Compound  Symmetry  Method  Remark  Computed band gap [eV]
Se2Br  Pnma, orthorhombic  HSE  -  1.3
FeMoF6  P2/c, monoclinic  HSE  -  1.3
ErRu3O9  R-3m  HSE  4f levels left out  1.9
P12O25  P2_1/m, monoclinic  HSE  -  6.6
Cs4PtAu2  Pnma  HSE  -  0.0
Pr2B4O8ICl  P-1, triclinic  HSE  4f levels left out  3.7
Mn2VS4  P-1, triclinic  r²SCAN+rVV10  -  0.2
ZnGa(CN2)N  P-42_1m, tetragonal  HSE06+D3  -  3.4
Al5BiP4  Pca2_1, orthorhombic  r²SCAN+rVV10  -  0.0
germanium  R-3c, rhombohedral  HSE  -  0.0
magnesium metaborate  C2/c, monoclinic  r²SCAN  -  5.5
PO  P-1  HSE  -  1.4
Sr3IrO5  P-1, triclinic  r²SCAN  -  0.0
Mg5Sn3Ge2P10  I-4, tetragonal  HSE  -  2.3
FePd2Ge3  Pnma  GGA-PBEsol  -  0.0
SrCa4Si2  I4/mmm  r²SCAN  -  0.0
In2HfO5  P2_1/c, monoclinic  r²SCAN  -  2.9
Mn2VO5  C2/c, monoclinic  HSE  -  1.9
MgNi2H3  Cmce, orthorhombic  r²SCANh  -  0.0
YRuO4  P2_1/c, monoclinic  HSE  -  1.9
BiNi2TiO6  P2_12_12_1, orthorhombic  r²SCAN+U+rVV10  -  0.6
BaHgIn2Te4  P4/nbm, tetragonal  G0W0 with spin-orbit coupling  -  0.9
MgPdCu  Amm2, orthorhombic  r²SCAN  -  0.0
NaAlVO4F  C2/c, monoclinic  r²SCAN+rVV10  -  3.6